First-principles data

[DFT (r2SCAN)] C24H20BRb in I-42m: powder d_eff = 0.43 pm/V, largest second-harmonic generation d coefficient for all-parallel polarisations = 0.58 pm/V, Miller's ratio = 0.083 pm/V
[DFT (r2SCAN)] tetragonal silver gallium disulfide: powder d_eff = 13.0 pm/V, largest second-harmonic generation d coefficient for all-parallel polarisations = 17.8 pm/V, Miller's ratio = 0.090 pm/V
[DFT (r2SCAN)] huntite-type neodymium gallium borate: powder d_eff = 1.53 pm/V, largest second-harmonic generation d coefficient for all-parallel polarisations = 2.22 pm/V, Miller's ratio = 0.115 pm/V
[DFT (r2SCAN)] cubic Zr3SnO8 in P-43m, #215: powder d_eff = 3.89 pm/V, largest second-harmonic generation d coefficient for all-parallel polarisations = 5.32 pm/V, refr. index = 2.237, Miller's ratio = 0.061 pm/V
[DFT (r2SCAN)] orthorhombic HgBeS2 in Pna21, #33: powder d_eff = 18.1 pm/V, largest second-harmonic generation d coefficient for all-parallel polarisations = 38.4 pm/V, Miller's ratio = 0.106 pm/V
[DFT (r2SCAN)] tetragonal calcium hexafluoroarsenate in I-42d, #122: powder d_eff = 0.01 pm/V, largest second-harmonic generation d coefficient for all-parallel polarisations = 0.01 pm/V, Miller's ratio = 0.016 pm/V
[DFT (r2SCAN)] tetragonal AgZn2BO4 in I-42m, #121: powder d_eff = 5.59 pm/V, largest second-harmonic generation d coefficient for all-parallel polarisations = 7.63 pm/V, Miller's ratio = 0.155 pm/V
[DFT (r2SCAN)] AgInGeTe4 in I-4: powder d_eff = 223 pm/V, largest second-harmonic generation d coefficient for all-parallel polarisations = 305 pm/V, Miller's ratio = 0.214 pm/V
[DFT (r2SCAN)] trigonal lithium calcium orthophosphate in P31c, #159: powder d_eff = 0.45 pm/V, largest second-harmonic generation d coefficient for all-parallel polarisations = 0.66 pm/V, Miller's ratio = 0.098 pm/V
[DFT (r2SCAN)] kaolinite Al2Si2O5(OH)4: powder d_eff = 0.39 pm/V, largest second-harmonic generation d coefficient for all-parallel polarisations = 0.89 pm/V, Miller's ratio = 0.124 pm/V
[DFT (r2SCAN)] monoclinic C3H5N5O3Zn in Cc, #9: powder d_eff = 2.04 pm/V, largest second-harmonic generation d coefficient for all-parallel polarisations = 3.19 pm/V, Miller's ratio = 0.353 pm/V
[DFT (r2SCAN)] MgBeSn2P4 in I-4: powder d_eff = 39.3 pm/V, largest second-harmonic generation d coefficient for all-parallel polarisations = 53.6 pm/V, Miller's ratio = 0.071 pm/V
[DFT (r2SCAN)] orthorhombic BaCaZnP2 in Cmc21, #36: powder d_eff = 12.8 pm/V, largest second-harmonic generation d coefficient for all-parallel polarisations = 27.2 pm/V, Miller's ratio = 0.027 pm/V
[DFT (r2SCAN)] orthorhombic CdGaON in Pca21, #29: powder d_eff = 16.0 pm/V, largest second-harmonic generation d coefficient for all-parallel polarisations = 31.1 pm/V, Miller's ratio = 0.154 pm/V
[DFT (r2SCAN)] triclinic Ag2CuPO4 in P1, #1: powder d_eff = 60.4 pm/V, largest second-harmonic generation d coefficient for all-parallel polarisations = 107 pm/V, Miller's ratio = 1.084 pm/V
[DFT (r2SCAN)] langasite-type barium tantalum gallium silicate: powder d_eff = 0.76 pm/V, largest second-harmonic generation d coefficient for all-parallel polarisations = 1.09 pm/V, Miller's ratio = 0.061 pm/V